Computed values

At the PBE+U level, orthorhombic K2NiInF7 (Ima2) shows a mean atomic volume of 16 Å³ per atom.
At the vdW-DF-C09 level, trigonal ordered MoSe1.5Te0.5 (P3m1) (-0.5% [11-20] uniaxial strain) (remark: doubtful) shows an electron effective mass m* of 0.55 m_0.
At the MACE-MPA-0 (machine-learned potential) level, CSi2N4 (P21/m) (+1% uniaxial strain along [010]) shows a mean atomic volume of 9 Å³ per atom.
According to HSE06, an ultrathin sheet of Ge2Sb2S5 has a calculated direct gap Eg,dir of 1.043 eV.
At the SevenNet-0 (machine-learned potential) level, Al3P2As (P3m1) shows a bulk modulus of 83 GPa.
According to PBE0, Ti2N2O (Cmc21) (-1% biaxial strain in the (100) plane) has a calculated band gap of 4.0 eV.
At the GGA-PBE level, Nb2TiVS8 (Cm) (+3% biaxial strain in the (001) plane) shows a density of states within about 0.4 eV of the Fermi energy of 0.471 states/eV per atom, a spin polarization near the Fermi level of 28.19 % and a maximum spin magnetic moment on a single atom of 1.098 μ_B.
At the GGA-PBEsol level, tetragonal Sr2RuO2S2 (I4/mmm) (biaxial ε∥ = +1.5%, (110) plane) shows an a-axis length of 4.050 Å, a cell length c of 14.88 Å, a density of 5.067 g/cc, a ⟨dNN⟩ of 2.352 Å, a shortest bond length from Ru to its first coordination sphere of 2.025 Å and a d_max from Ru to its first coordination shell of 2.025 Å.